DFT results

formula	system	method	remark	⁶⁷Zn quadrupole coupling constant (C_Q) [MHz]	electric field gradient asymmetry parameter
amorphous ternary oxide containing indium and zinc in a mole ratio of 1 to 2	Zn atom (bonded to 4 O at 1.91 to 2.10 Å), pristine structure from quench run 4	DFT-r2SCAN	such values missed their lab check; a learned potential made the glass	21.3	0.84